At the r2SCAN level, YNi4B (space group P6/mmm) (at 10 GPa) shows a ΔV/V0 of -5.051 %.
According to r2SCAN, Sn3Si3C8 (space group R3m) (pressurized to 3 GPa) has a ΔV/V0 of -1.642 %.
At the PBEsol level, Fe3Sn2 (space group R-3m) (pressurized to 1.5 GPa) shows a ΔV/V0 of -1.247 %.
According to r2SCAN, Ba3SrRh2O9 (space group P-3m1) (pressurized to 1.5 GPa) has a ΔV/V0 of -1.609 %.
According to HSE06+D3, In7GaSe5S3 (space group P3m1) (pressurized to 4.5 GPa) has a ΔV/V0 of -11.84 %.
According to r2SCAN, Sr2Ag2PSb (space group P-6m2) (pressurized to 1 GPa) has a ΔV/V0 of -1.927 %.
According to HSE06, powellite (calcium molybdate) (pressurized to 8 GPa) has a ΔV/V0 of -8.048 %.